We ran r2SCAN+rVV10 on Ag(O2)F (Cmcm) and found that its gap slope with pressure is -127 meV/GPa, its calculated gap slope with log volume is 1.93 eV, its calculated least direct gap slope with log volume is 0.93 eV, its log moment slope with log volume is 0.65 and its hydrostatic bulk modulus is 15.3 GPa. We ran r2SCAN on CsCl-type neptunium arsenide and found that its electrons per atom (filled shells, Np 6d) is 2.3, its electrons per atom (filled shells, Np 5f) is 4.1, its band centre from the Fermi level (filled shells, Np 5f) is -1.38 eV, its electrons per atom (filled shells, As 4s) is 1.5, its band centre from the Fermi level (filled shells, As 4s) is -10.68 eV and its electrons per atom (filled shells, As 4p) is 3.5. When Mg2ScTaO6 (R3) is calculated with r2SCAN, the bulk over shear modulus is 1.83, the longitudinal sound speed is 7.31 km/s, the transverse sound speed is 4.11 km/s, the mean sound speed is 4.57 km/s, the Debye temperature is 612 K and the minimum lattice thermal conductivity is 1.7 W/(m K). We ran r2SCAN+rVV10 on Bi2 Cs1 S4 (P-1, no. 2) and found that its mean Bader charge (Cs) is 0.81 e, its mean Bader charge (Bi) is 1.35 e and its mean Bader charge (S) is -0.88 e.